Simulation summary

Task: estimate the DFT-LDA result for Si3C (Imm2, no. 44) (-1.5% biaxial strain in the (001) plane).
Answer: average volume per atom 14.1 A^3/atom

Task: estimate the DFT-LDA result for MgAg2SiS4 (I-42m) (remark: without LO-TO splitting).
Answer: ω_max(Γ) 502 cm-1